[HSE06 ΔSCF on r2SCAN+rVV10 geometries] β-Si3N4(0001) slab terminated by 6.0 NH2 and 6.0 NH per square nanometer of surface, surface N atom (bonded to 3 Si, and to Hf of the adsorbate; 1.2 Å below the adsorbate-free surface's top heavy atom) beside the adsorbed product of the step N-H* + N-Hf(NMe2)3* → (N)2Hf(NMe2)2* + HNMe2 (earlier: Hf(NMe2)4 binds at N-H and loses NMe2 as HNMe2), surface coverage 0.67 nm⁻² (remark: its lab check passed, but had no case like this; the product may have lower forms): EB(N 1s) (adsorbate-free surface E_vac = 0, calibrated to one experimental line) = 400.78 eV, N 1s chemical shift referenced to the substrate's own N 1s line = 0.35 eV